Simulation summary

1. Ta$_2$N (P$\bar{3}$m1, trigonal), freestanding 0.47-nm-thick (01$\bar{1}$1)-oriented thin film, [2$\bar{1}$$\bar{1}$0] transport at 300 K, 6 atomic layers, two Ta-terminated surfaces with an as-cut outer Ta–N interlayer distance of 0.18 Å: PBEsol on rescaled r²SCAN geometries (remark: not checked against measurements; very sensitive to the Fermi level) ballistic conductance per width (Fermi level shifted by -0.2 eV) 2.73 G₀/nm, ballistic conductance per width (Fermi level shifted by -0.1 eV) 2.97 G₀/nm, ballistic conductance per width (Fermi level shifted by +0.1 eV) 4.20 G₀/nm, ballistic conductance per width (Fermi level shifted by +0.2 eV) 4.70 G₀/nm
2. AlPt (P2$_1$3, cubic), freestanding 1.22-nm-thick (100)-oriented thin film, 10 atomic layers, Al/Pt termination on both surfaces, each cut 0.92 Å above the next Al/Pt layer, ordered F adlayer on the top surface at 4.2 atoms/nm², T = 300 K, transport along the higher-conductance in-plane <100> direction: PBEsol on rescaled r²SCAN geometries (remark: not checked against measurements) ballistic conductance per width (Fermi level shifted by -0.2 eV) 5.56 G₀/nm, ballistic conductance per width (Fermi level shifted by -0.1 eV) 3.72 G₀/nm, ballistic conductance per width (Fermi level shifted by +0.1 eV) 4.46 G₀/nm, ballistic conductance per width (Fermi level shifted by +0.2 eV) 4.50 G₀/nm
3. Ag (Fm$\bar{3}$m, cubic), freestanding 0.71-nm-thick (111)-oriented thin film, 3-atomic-layer slab, ordered N adsorption on the top side at a coverage of 6.9 × 10¹⁴ atoms/cm², conduction along [1$\bar{2}$1] at 300 K: r2SCAN (remark: not checked against measurements; magnetic here, unlike the bulk, perhaps spuriously; the adsorbed layer is unstable against desorbing as molecules) ballistic conductance per width (Fermi level shifted by -0.2 eV) 4.59 G₀/nm, ballistic conductance per width (Fermi level shifted by -0.1 eV) 4.33 G₀/nm, ballistic conductance per width (Fermi level shifted by +0.1 eV) 3.65 G₀/nm, ballistic conductance per width (Fermi level shifted by +0.2 eV) 3.71 G₀/nm
4. Ti (P6$_3$/mmc, hexagonal), freestanding 0.45-nm-thick (10$\bar{1}$1)-oriented thin film, 4 atomic planes, top and bottom Ti-terminated and truncated 0.37 Å above the next plane, [11$\bar{2}$$\bar{3}$] transport at 300 K: RPBE on rescaled r²SCAN geometries (remark: not checked against measurements; very sensitive to the Fermi level) ballistic conductance per width (Fermi level shifted by -0.2 eV) 2.51 G₀/nm, ballistic conductance per width (Fermi level shifted by -0.1 eV) 1.55 G₀/nm, ballistic conductance per width (Fermi level shifted by +0.1 eV) 1.85 G₀/nm, ballistic conductance per width (Fermi level shifted by +0.2 eV) 4.03 G₀/nm
5. VSi2 (P6222), free-standing 0.74 nm thick (10-11) film, 16 atomic layers, both faces Si-terminated and cut 0.60 Å above the next Si layer, 300 K, current along [1-210]: RPBE on rescaled r²SCAN geometries (remark: not checked against measurements; functionals differ widely on its moments) ballistic conductance per width (Fermi level shifted by -0.2 eV) 2.92 G₀/nm, ballistic conductance per width (Fermi level shifted by -0.1 eV) 2.80 G₀/nm, ballistic conductance per width (Fermi level shifted by +0.1 eV) 1.89 G₀/nm, ballistic conductance per width (Fermi level shifted by +0.2 eV) 1.66 G₀/nm
6. HfN (Fm$\bar{3}$m, cubic), freestanding 1.35-nm-thick (100)-oriented thin film, 6 atomic layers thick, [001] transport direction, T = 300 K: r2SCAN (remark: not checked against measurements) ballistic conductance per width 14.4 G₀/nm, ballistic conductance per cross-sectional area 0.827 ×10¹⁵ S/m², ratio to the bulk's ballistic conductance per area 0.772, ratio to the bulk's conductivity (at the same constant relaxation time) 0.715
7. MoP (P$\bar{6}$m2, hexagonal), freestanding 0.65-nm-thick (11$\bar{2}$0)-oriented thin film, 4-atomic-layer slab, ordered H adsorption on the top side at a coverage of 5.6 × 10¹⁴ atoms/cm², conduction along [0001] at 300 K: PBEsol on rescaled r²SCAN geometries (remark: not checked against measurements; functionals differ widely on its moments) ballistic conductance per width 5.13 G₀/nm, ballistic conductance per cross-sectional area 0.619 ×10¹⁵ S/m², ratio to the bulk's ballistic conductance per area 0.816, ratio to the bulk's conductivity (at the same constant relaxation time) 0.422, share of the ballistic conductance in the majority spin channel 49 %, ratio to the clean film's ballistic conductance (along the same crystal direction) 0.928
8. WC (P$\bar{6}$m2, hexagonal), freestanding 0.71-nm-thick (0001)-oriented thin film, 5 atomic layers, W-terminated on both sides, ordered O adlayer of 6.8 atoms/nm² on the top surface, T = 300 K, transport along [11$\bar{2}$0]: RPBE on rescaled r²SCAN geometries (remark: not checked against measurements) ballistic conductance per width 4.12 G₀/nm, ballistic conductance per cross-sectional area 0.447 ×10¹⁵ S/m², ratio to the bulk's ballistic conductance per area 1.62, ratio to the bulk's conductivity (at the same constant relaxation time) 1.49, ratio to the clean film's ballistic conductance (along the same crystal direction) 0.790
9. Al$_2$Au (Fm$\bar{3}$m, cubic), freestanding 2.9-nm-thick (100)-oriented thin film, 19 atomic planes, both outermost planes Al, [001] transport at 300 K: PBEsol + non-self-consistent spin-orbit coupling on rescaled r²SCAN geometries (remark: not checked against measurements) ballistic conductance per width 21.8 G₀/nm, ballistic conductance per cross-sectional area 0.584 ×10¹⁵ S/m², ratio to the bulk's ballistic conductance per area 0.883, ratio to the bulk's conductivity (at the same constant relaxation time) 0.683
10. NbSi$_2$ (P6$_2$22, hexagonal), freestanding 1.1-nm-thick (0001)-oriented thin film, 5 atomic layers thick, [11$\bar{2}$0] transport direction, T = 300 K: PBEsol on rescaled r²SCAN geometries (remark: not checked against measurements) ballistic conductance per width (Fermi level shifted by -0.2 eV) 7.43 G₀/nm, ballistic conductance per width (Fermi level shifted by -0.1 eV) 7.71 G₀/nm, ballistic conductance per width (Fermi level shifted by +0.1 eV) 6.91 G₀/nm, ballistic conductance per width (Fermi level shifted by +0.2 eV) 6.87 G₀/nm
11. Al$_2$Cu (I4/mcm, tetragonal), freestanding 1.1-nm-thick (100)-oriented thin film, 11-layer slab, Al-terminated on both sides, outermost Al–Al interlayer spacing 1.09 Å before relaxation, ordered N adlayer on the top surface at 3.5 atoms/nm², transport along [010] at 300 K: RPBE on rescaled r²SCAN geometries (remark: not checked against measurements; partly reconstructed from the ideal cut) ballistic conductance per width (Fermi level shifted by -0.2 eV) 8.28 G₀/nm, ballistic conductance per width (Fermi level shifted by -0.1 eV) 8.41 G₀/nm, ballistic conductance per width (Fermi level shifted by +0.1 eV) 7.80 G₀/nm, ballistic conductance per width (Fermi level shifted by +0.2 eV) 7.62 G₀/nm
12. Al$_3$Pd$_2$ (P$\bar{3}$m1, trigonal), freestanding 3.1-nm-thick (0001)-oriented thin film, [1$\bar{1}$00] transport at 300 K, 30 atomic layers, two Al-terminated surfaces with an as-cut outer Al–Pd interlayer distance of 1.02 Å: r2SCAN (remark: not checked against measurements) ballistic conductance per width (Fermi level shifted by -0.2 eV) 22.1 G₀/nm, ballistic conductance per width (Fermi level shifted by -0.1 eV) 22.0 G₀/nm, ballistic conductance per width (Fermi level shifted by +0.1 eV) 19.7 G₀/nm, ballistic conductance per width (Fermi level shifted by +0.2 eV) 19.6 G₀/nm
13. MoSi2 (I4/mmm), free-standing 2.94 nm thick (110) film, 13 atomic layers, with 5.6 H atoms/nm² adsorbed in an ordered layer on the top face, 300 K, current along [1-1-1]: r2SCAN (remark: not checked against measurements) ballistic conductance per width 7.74 G₀/nm, ballistic conductance per cross-sectional area 0.204 ×10¹⁵ S/m², ratio to the bulk's ballistic conductance per area 1.51, ratio to the bulk's conductivity (at the same constant relaxation time) 1.01, ratio to the clean film's ballistic conductance (along the same crystal direction) 0.959
14. Mo$_3$Si (Pm$\bar{3}$n, cubic), freestanding 0.74-nm-thick (111)-oriented thin film, 11 atomic planes, both outermost planes Si, [10$\bar{1}$] transport at 300 K: RPBE on rescaled r²SCAN geometries (remark: not checked against measurements) ballistic conductance per width 3.22 G₀/nm, ballistic conductance per cross-sectional area 0.334 ×10¹⁵ S/m², ratio to the bulk's ballistic conductance per area 0.437, ratio to the bulk's conductivity (at the same constant relaxation time) 0.116
15. Al$_3$Pt$_2$ (P$\bar{3}$m1, trigonal), freestanding 0.44-nm-thick (10$\bar{1}$0)-oriented thin film, 4 atomic planes, both outermost planes Al, [0001] transport at 300 K: r2SCAN (remark: not checked against measurements; very sensitive to the Fermi level) ballistic conductance per width 0.635 G₀/nm, ballistic conductance per cross-sectional area 0.112 ×10¹⁵ S/m², ratio to the bulk's ballistic conductance per area 0.351, ratio to the bulk's conductivity (at the same constant relaxation time) 0.180
16. TiSi2 (Fddd), free-standing 0.87 nm thick (111) film, with a the shortest axis and c the longest, 14 atomic layers, both faces Si-terminated and cut 0.28 Å above the next Si layer, with 4.4 F atoms/nm² adsorbed in an ordered layer on the top face, 300 K, current along [10-1]: RPBE on rescaled r²SCAN geometries (remark: not checked against measurements) ballistic conductance per width 3.95 G₀/nm, ballistic conductance per cross-sectional area 0.349 ×10¹⁵ S/m², ratio to the bulk's ballistic conductance per area 0.606, ratio to the bulk's conductivity (at the same constant relaxation time) 0.371
17. PdSi (Pnma), free-standing 1.23 nm thick (001) film, 16 atomic layers, both faces Si-terminated and cut 0.73 Å above the next Pd layer, 300 K, current along [100]: r2SCAN (remark: not checked against measurements) ballistic conductance per width (Fermi level shifted by -0.2 eV) 5.03 G₀/nm, ballistic conductance per width (Fermi level shifted by -0.1 eV) 5.18 G₀/nm, ballistic conductance per width (Fermi level shifted by +0.1 eV) 8.31 G₀/nm, ballistic conductance per width (Fermi level shifted by +0.2 eV) 8.53 G₀/nm
18. Al (Fm-3m), free-standing 0.69 nm thick (111) film, 3 atomic layers, 300 K, current along [10-1]: RPBE on rescaled r²SCAN geometries (remark: not checked against measurements) ballistic conductance per width (Fermi level shifted by -0.1 eV) 11.3 G₀/nm
19. HfAl$_3$ (I4/mmm, tetragonal), freestanding 0.23-nm-thick (112)-oriented thin film, D0_22, 1 atomic layer thick, T = 300 K, transport along [1$\bar{1}$0]: PBEsol + non-self-consistent spin-orbit coupling on rescaled r²SCAN geometries (remark: not checked against measurements; the relaxation wasn't fully converged; functionals differ widely on its moments; run without spin, though it may be magnetic) ballistic conductance per width (Fermi level shifted by -0.2 eV) 1.59 G₀/nm, ballistic conductance per width (Fermi level shifted by -0.1 eV) 1.39 G₀/nm, ballistic conductance per width (Fermi level shifted by +0.1 eV) 1.37 G₀/nm, ballistic conductance per width (Fermi level shifted by +0.2 eV) 1.19 G₀/nm
20. Au (Fm-3m), free-standing 5 nm thick (111) film, 21 atomic layers, 300 K, current along [1-21]: RPBE on rescaled r²SCAN geometries (remark: not checked against measurements) ballistic conductance per width (Fermi level shifted by -0.2 eV) 51.2 G₀/nm, ballistic conductance per width (Fermi level shifted by -0.1 eV) 51.7 G₀/nm, ballistic conductance per width (Fermi level shifted by +0.1 eV) 53.1 G₀/nm, ballistic conductance per width (Fermi level shifted by +0.2 eV) 53.6 G₀/nm
21. Ru (P6$_3$/mmc, hexagonal), freestanding 0.68-nm-thick (11$\bar{2}$0)-oriented thin film, 5-atomic-layer slab, ordered Cl adsorption on the top side at a coverage of 5 × 10¹⁴ atoms/cm², conduction along [1$\bar{1}$00] at 300 K: r2SCAN (remark: not checked against measurements; magnetic here, unlike the bulk, perhaps spuriously; functionals differ widely on its moments) ballistic conductance per width 5.38 G₀/nm, ballistic conductance per cross-sectional area 0.616 ×10¹⁵ S/m², ratio to the bulk's ballistic conductance per area 0.438, ratio to the bulk's conductivity (at the same constant relaxation time) 0.134, share of the ballistic conductance in the majority spin channel 53 %, ratio to the clean film's ballistic conductance (along the same crystal direction) 0.887
22. AlIr (Pm$\bar{3}$m, cubic), freestanding 5.08-nm-thick (110)-oriented thin film, 24 atomic layers thick, [001] transport direction, T = 300 K: RPBE on rescaled r²SCAN geometries (remark: not checked against measurements) ballistic conductance per width 25.0 G₀/nm, ballistic conductance per cross-sectional area 0.377 ×10¹⁵ S/m², ratio to the bulk's ballistic conductance per area 1.09, ratio to the bulk's conductivity (at the same constant relaxation time) 0.871
23. OsAl (Pm-3m), free-standing 1.48 nm thick (110) film, 7 atomic layers, 300 K, current along [1-10]: PBEsol on rescaled r²SCAN geometries (remark: not checked against measurements) ballistic conductance per width 18.2 G₀/nm, ballistic conductance per cross-sectional area 0.949 ×10¹⁵ S/m², ratio to the bulk's ballistic conductance per area 0.692, ratio to the bulk's conductivity (at the same constant relaxation time) 0.506
24. ScAl$_3$ (Pm$\bar{3}$m, cubic), freestanding 1.3-nm-thick (110)-oriented thin film, 9 atomic layers, Al-terminated on both sides, ordered Cl adlayer of 4.2 atoms/nm² on the top surface, T = 300 K, transport along [001]: PBEsol on rescaled r²SCAN geometries (remark: not checked against measurements) ballistic conductance per width (Fermi level shifted by -0.2 eV) 9.48 G₀/nm, ballistic conductance per width (Fermi level shifted by -0.1 eV) 10.0 G₀/nm, ballistic conductance per width (Fermi level shifted by +0.1 eV) 8.72 G₀/nm, ballistic conductance per width (Fermi level shifted by +0.2 eV) 8.57 G₀/nm